Computed values

Compound, Space group, Method, Remark, Electron effective mass m* [m0]
YLiSSe, "Cmm2, orthorhombic", r2SCAN+SOC, -, 0.52
Co₄As₄SeS₃, "R3, rhombohedral", TASK, -, 3.19
MgZn₆Se₅Te₂, "R3m, rhombohedral", DFT (PBEsol), doubtful: the gap is so narrow that the bands may be inverted, 0.08
K₂PtS₂, "Cmc2₁, orthorhombic", r2SCAN+SOC, -, 0.77
TiRuFeGe, "F4̄3m, cubic", HISS, -, 0.50
BeZn₄Se₅, "I4̄, tetragonal", DFT (r2SCAN), -, 0.15
K₂TeO₄, "I4̄2m, tetragonal", DFT (PBEsol), -, 0.83
YSc₂InN₄, "Pmmm, orthorhombic", DFT (r2SCAN), -, 0.34
K₂Bi₂O₂SSe, "P4mm, tetragonal", rVV10, -, 0.24
LiLuNiSn, "F4̄3m, cubic", DFT (PBEsol), -, 0.71
LiZrRhSn, "F4̄3m, cubic", DFT (r2SCAN), -, 2.63
Sb₃AsS₂Se₄, "Cm, monoclinic", r2SCAN+D3(BJ), -, 0.63
PdSnSeS₂, "C2/m, monoclinic", optB88-vdW, -, 0.35
GaAl₄As₃Sb₂, "R3m, rhombohedral", DFT (PBEsol), -, 0.09
MgZnCd₂Te₃Se, "Cm, monoclinic", DFT (r2SCAN), -, 0.13
InGaAlSb₃, "Cm, monoclinic", DFT (PBEsol), doubtful: the gap is so narrow that the bands may be inverted, 0.02